Calculated properties

ordered CoGe0.5Si0.5 (No. 4), +0.5% uniaxial deformation along [010]; PBE; strain energy: 0.187 meV per atom; applied uniaxial stress (σ > 0 for tension): 1.070 GPa
Ruddlesden-Popper PbBa2O4 (No. 139), under +3.6% shear between [001] and [110]; PBEsol+D3(BJ); strain energy: 2.890 meV per atom; σ_shear: 1.475 GPa
FeSeS (No. 31), (100) plane strained biaxially by +2.4%; PBE; strain energy: 14.40 meV per atom; average in-plane normal stress (+ tensile, − compressive): 5.976 GPa
Sn2Ni3Ag2 (No. 8), (010) plane strained biaxially by -1.5%; MACE-MPA-0 (machine-learned potential); strain energy: 2.555 meV per atom; average in-plane normal stress (+ tensile, − compressive): -1.636 GPa
AuCa2As (No. 225), (110) plane strained biaxially by +1.5%; PBE; strain energy: 3.147 meV per atom; average in-plane normal stress (+ tensile, − compressive): 1.362 GPa
orthorhombic NiSi (No. 62), (001) plane strained biaxially by -3%; PET-OMat-S (machine-learned potential); strain energy: 19.00 meV per atom; average in-plane normal stress (+ tensile, − compressive): -8.486 GPa
GaInO3 (No. 161), (11-20) plane strained biaxially by -1.5%; PW91; strain energy: 4.283 meV per atom; average in-plane normal stress (+ tensile, − compressive): -3.978 GPa
matlockite-type BaFI, -0.8% uniaxial deformation along [100]; CHGNet 0.3.0 (machine-learned potential); strain energy: 0.165 meV per atom; applied uniaxial stress (σ > 0 for tension): -0.219 GPa